Relaxed structures from a DFT study of Mg on C's site next to N on C's site in C (Fd-3m)

They can include metastable forms, forms that only their symmetry keeps from distorting, and reference structures, such as a clean host or a free molecule. Many lattices were held, and may come from another functional. Learned potentials proposed many of the starting structures, and made any amorphous part.

A supercell with the defect (214 C, 1 Mg and 1 N atoms, charge -1), relaxed in r2SCAN:
216
Lattice="0 0 10.6793 0 -10.6793 0 10.6793 0 0" pbc="T T T"
C 0.443 -10.232 0.444
C 4.008 -10.23 0.447
C 7.573 -10.226 0.444
C 2.223 -8.456 0.446
C 5.788 -8.456 0.445
C 9.336 -8.463 0.444
C 0.411 -6.708 0.439
C 4.001 -6.675 0.441
C 7.566 -6.678 0.445
C 5.785 -4.891 0.441
C 9.341 -4.898 0.447
C 0.445 -3.126 0.439
C 7.567 -3.113 0.446
C 2.236 -1.335 0.439
C 5.818 -1.301 0.439
C 9.343 -1.332 0.444
C 2.06 -5.054 0.603
C 4.165 -2.95 0.603
C 3.115 -9.344 1.336
C 6.677 -9.342 1.337
C 10.232 -9.346 1.337
C 1.329 -7.576 1.34
C 4.892 -7.563 1.332
C 8.452 -7.567 1.337
C 6.673 -5.782 1.332
C 10.221 -5.791 1.341
C 8.454 -4.005 1.336
C 6.686 -2.219 1.34
C 10.238 -2.225 1.33
C 1.335 -0.448 1.33
C 4.901 -0.432 1.341
C 8.456 -0.442 1.337
C 3.086 -5.812 1.362
C 1.306 -4.037 1.366
C 4.922 -3.976 1.362
C 3.147 -2.195 1.366
C 2.226 -10.234 2.226
C 5.788 -10.229 2.228
C 9.345 -10.235 2.225
C 0.442 -8.459 2.227
C 4.005 -8.456 2.228
C 7.564 -8.453 2.225
C 5.782 -6.672 2.222
C 9.339 -6.678 2.228
C 4.001 -4.891 2.225
C 7.566 -4.895 2.228
C 2.228 -3.118 2.227
C 9.344 -3.116 2.226
C 0.448 -1.338 2.222
C 7.57 -1.332 2.227
C 2.23 -6.705 2.255
C 0.411 -4.89 2.257
C 5.815 -3.12 2.255
C 4 -1.301 2.257
C 1.333 -9.347 3.116
C 4.896 -9.342 3.117
C 8.454 -9.344 3.115
C 3.111 -7.581 3.131
C 6.673 -7.563 3.114
C 10.233 -7.566 3.116
C 1.329 -5.79 3.126
C 4.892 -5.782 3.113
C 8.452 -5.786 3.117
C 3.115 -4.005 3.115
C 6.691 -4.001 3.131
C 10.216 -4.009 3.132
C 1.337 -2.227 3.113
C 4.9 -2.219 3.126
C 8.457 -2.222 3.116
C 3.119 -0.427 3.132
C 6.676 -0.443 3.116
C 10.235 -0.446 3.113
C 0.444 -10.235 4.003
C 4.004 -10.226 4.013
C 7.565 -10.234 4.005
C 2.226 -8.463 4.013
C 5.785 -8.453 4.003
C 9.344 -8.455 4.005
C 0.442 -6.677 4.009
C 4.005 -6.678 4.006
C 7.563 -6.675 4.003
C 2.223 -4.896 4.006
C 5.788 -4.895 4.006
C 9.336 -4.894 4.013
C 0.441 -3.115 4.006
C 4.006 -3.113 4.006
C 7.573 -3.116 4.012
C 2.225 -1.331 4.006
C 5.787 -1.332 4.009
C 9.345 -1.334 4.003
C 3.115 -9.345 4.896
C 6.675 -9.344 4.894
C 10.233 -9.344 4.894
C 1.333 -7.566 4.897
C 4.896 -7.567 4.892
C 8.454 -7.565 4.894
C 3.115 -5.785 4.894
C 6.677 -5.786 4.892
C 10.232 -5.786 4.896
C 1.333 -4.005 4.893
C 4.895 -4.005 4.894
C 8.456 -4.005 4.896
C 3.115 -2.223 4.893
C 6.676 -2.222 4.897
C 10.232 -2.223 4.892
C 1.333 -0.443 4.892
C 4.897 -0.442 4.896
C 8.454 -0.444 4.894
C 2.224 -10.229 5.778
C 5.785 -10.235 5.785
C 9.343 -10.233 5.783
C 0.444 -8.453 5.785
C 4.004 -8.463 5.776
C 7.565 -8.455 5.784
C 2.226 -6.676 5.783
C 5.788 -6.678 5.779
C 9.345 -6.675 5.785
C 0.443 -4.895 5.782
C 4.008 -4.897 5.78
C 7.573 -4.894 5.776
C 2.223 -3.113 5.779
C 5.787 -3.116 5.783
C 9.339 -3.114 5.778
C 0.441 -1.331 5.778
C 4.005 -1.332 5.782
C 7.563 -1.334 5.785
C 1.333 -9.342 6.672
C 4.897 -9.346 6.672
C 8.454 -9.344 6.674
C 3.119 -7.582 6.657
C 6.676 -7.566 6.673
C 10.235 -7.563 6.675
C 1.335 -5.78 6.677
C 4.901 -5.791 6.662
C 8.456 -5.786 6.672
C 3.115 -4.005 6.669
C 6.692 -4.009 6.657
C 10.22 -4.003 6.66
C 1.328 -2.218 6.659
C 4.89 -2.225 6.677
C 8.452 -2.223 6.672
C 3.113 -0.43 6.66
C 6.673 -0.446 6.675
C 10.232 -0.442 6.672
C 4 -6.707 7.531
C 5.817 -4.89 7.531
C 0.414 -3.112 7.533
C 2.223 -1.304 7.533
C 0.441 -10.228 7.56
C 4.005 -10.232 7.562
C 7.563 -10.235 7.563
C 2.225 -8.456 7.56
C 5.787 -8.459 7.561
C 9.345 -8.453 7.563
C 0.448 -6.672 7.567
C 7.569 -6.677 7.561
C 2.236 -4.889 7.564
C 9.342 -4.895 7.562
C 3.999 -3.125 7.564
C 7.566 -3.115 7.56
C 5.782 -1.338 7.567
C 9.338 -1.33 7.56
C 4.9 -7.575 8.449
C 3.147 -5.816 8.425
C 6.686 -5.79 8.449
C 1.299 -3.973 8.418
C 4.926 -4.037 8.425
C 3.083 -2.189 8.418
C 10.219 -2.218 8.448
C 1.328 -0.43 8.448
C 3.115 -9.343 8.453
C 6.676 -9.347 8.452
C 10.232 -9.342 8.452
C 1.337 -7.563 8.457
C 8.457 -7.565 8.452
C 10.237 -5.78 8.454
C 8.453 -4.005 8.453
C 6.674 -2.227 8.457
C 4.89 -0.448 8.454
C 8.452 -0.443 8.452
C 4.164 -5.053 9.179
N 2.056 -2.945 9.174
C 2.223 -10.229 9.342
C 5.787 -10.233 9.345
C 9.339 -10.228 9.344
C 0.441 -8.456 9.344
C 4.006 -8.456 9.343
C 7.573 -8.462 9.345
C 2.228 -6.677 9.347
C 5.815 -6.705 9.349
C 9.343 -6.676 9.345
C 7.567 -4.896 9.343
C 5.788 -3.118 9.347
C 9.339 -3.113 9.342
C 0.414 -1.304 9.342
C 7.567 -1.331 9.344
C 0.445 -4.889 9.355
C 3.999 -1.335 9.355
C 1.333 -9.343 10.234
C 4.895 -9.344 10.234
C 8.456 -9.345 10.235
C 3.115 -7.565 10.234
C 6.691 -7.581 10.23
C 10.216 -7.582 10.238
C 4.921 -5.811 10.205
C 8.454 -5.785 10.234
Mg 3.099 -3.989 10.22
C 6.675 -4.005 10.234
C 10.229 -4.005 10.234
C 1.299 -2.188 10.202
C 8.453 -2.223 10.234
C 3.115 -0.44 10.234
C 6.692 -0.427 10.238
C 10.22 -0.43 10.232
C 1.305 -5.817 10.266
C 4.927 -2.195 10.266
